Calculated properties

GaSrBa (C2/m, no. 12) / DFT (r2SCAN) / formation enthalpy -0.3 eV/atom
K3YU2Se6 (C2/m) / r²SCAN+rVV10 / occupation n_3p per K atom 6.0 / VBM-referenced center of mass of the occupied K 3p partial DOS -14.94 eV / occupation n_4d per Y atom 1.7 / occupation n_6d per U atom 2.0 / occupation n_5f per U atom 3.2 / VBM-referenced center of mass of the occupied U 5f partial DOS -0.27 eV
Mn2ZrCP (Cmcm, no. 63) / DFT (r2SCAN) / volume 13 Å^3/atom
C18H15CrNO3 (P-1, no. 2) / r²SCAN with spin–orbit coupling / valence-band spin-splitting energy 0.00 meV / k-linear spin-splitting coefficient of the valence band 0.00 eV Å / conduction-electron spin splitting 0.00 meV / k-linear conduction-band spin-splitting coefficient 0.00 eV Å
IrYH6 (R-3m, no. 166) / DFT (r2SCAN) / ΔE(VB1–VB2) 0.00 eV
AuK2Cl4 (P4/mmm, no. 123) / r²SCAN+rVV10 / average on-site plus induced spin moment μs per Au 1 Bohr magnetons
Y2Zn2Ga3 (Cmcm) / DFT (r2SCAN) / average Bader charge of Y 1.62 e / average Bader charge of Zn -0.27 e / average Bader charge of Ga -0.90 e
La2MoO10Se2 (P-1, no. 2) / DFT (r2SCAN) / hull distance 0.0 meV per atom / cohesive energy (E_coh) 5.44 eV/atom / crystal density 5.01 g/cm3